Simulation summary

CoTiRhSe4 in Cm, No. 8, (010) facet, 7.0 Å thick film | hybrid DFT (HSE06) | maximum spin magnetic moment on a single atom 2.374 μ_B
MoO3 in Pnna, No. 52, neutral molybdenum vacancy (V_Mo), 32 atoms per supercell | DD-r2SCANH (remark: doubtful) | computed width of the largest electronic gap close to E_F 1.897 eV [experiment: undoped MoO3 (Pnma): band gap 2.9 eV (crystalline)]
Zr2Fe2Cu in C2/c, No. 15 | DFT (r2SCAN) | cell volume per atom 15.4 A^3/atom
SrLaCu2Sb2 in P-3m1, (11-20) surface, 4.4 Å film | DFT-PBEsol | specific surface energy 1.01 J/m²
SrAgAl2Si in Imm2, No. 44, (010) facet, 10.9 Å thick film | PET-MAD-S 1.6 (machine-learned potential) | specific surface energy 0.97 J/m²
Ni2Se3S in C2/m | DFT (LDA) (remark: doubtful: it includes the strain energy of another functional's geometry) | E_form -0.31 eV per atom
Ba4PBiO in I4mm, No. 107 | hybrid DFT (HSE06) (remark: doubtful: it includes the strain energy of another functional's geometry) | E_form -1.59 eV per atom
KCdCO3F in P-6c2, No. 188, neutral cadmium vacancy (V_Cd), 42-atom cell, μ_i = μ_i(pure element) | DFT-PBEsol (remark: doubtful) | energy of formation 4.96 eV